Computed values

Within r2SCAN meta-GGA, an O atom (bonded to 2 In and 2 Zn; 3.09 Å from the defect) at an O vacancy (charge 0; the missing O was bonded to 2 In and 1 Ga; nearest metals Ga at 1.5 Å, In at 1.8 Å, In at 2.4 Å, Zn at 3.2 Å and Zn at 3.2 Å) in melt-quenched amorphous InGaZnO4 (quench rate 3 K/ps) (remark: not checked against measurements; a learned potential made the glass; with the core hole its sign may differ) is found to have an initial-state O 1s binding-energy shift (relative to its element's mean in the defect-free film) of 0.15 eV and an initial-state O 1s binding-energy shift (relative to the same atom without the defect) of -0.22 eV.